Simulation summary

At the scalar-relativistic MP2 level, an isolated pair of neutral Mo and Pd atoms (lowest electronic state found, relative to the separate atoms) (remark: not checked against measurements) shows an E_int at R = 1 Å of 193.5 eV, an E_int at R = 1.1 Å of 118.5 eV, an E_int at R = 1.2 Å of 72.83 eV, an E_int at R = 1.3 Å of 44.29 eV, an E_int at R = 1.4 Å of 26.49 eV and an E_int at R = 1.5 Å of 15.43 eV.